Simulation summary

crystal, space group, system, functional, result
Sr2PdCu, R3m, biaxially strained by -1% in the (11-20) plane, r²SCAN+SOC, calculated Eg 0.00 eV
VWSe2Te2, P3m1, lattice parameters set to TaWSe2Te2 values, optB86b-vdW, density of states within about 0.2 eV of the Fermi energy 0.235 states/eV per atom; near-EF spin polarization -61.25 %; largest on-site spin moment 0.862 μ_B
InGa3BP5, R3m, -, r2SCAN meta-GGA, mh* (harmonic average over directions) 0.278 m_0
CsSn2F5, I4/mmm, -, HISS, calculated Eg 4.40 eV
In2GaPSb2, P3m1, -, r2SCAN meta-GGA, V/N 29.9 Å^3/atom
ordered Ga0.2Al0.8P, I-4, "(001)-plane biaxial strain: +1.6%, cell clamped out of plane", PET-OMAD-S+D3(BJ) (machine-learned potential), elastic strain energy 5.888 meV/atom; average in-plane stress (σxx + σyy)/2 (tensile > 0) 2.875 GPa
WTi2VC4, R3m, -, r²SCAN+SOC, calculated Eg 0.00 eV
Au2AgNiIn2, C2, biaxially strained by +2% in the (010) plane, PET-OMat-S (machine-learned potential), V/N 19.1 Å^3/atom